F–Si(O)(O)–O–Si–SH dimer under −1.5% strain / r²SCAN ΔSCF with a full core hole / O 1s chemical shift -0.37 eV / Si 2p binding energy shift of the right atom 1.44 eV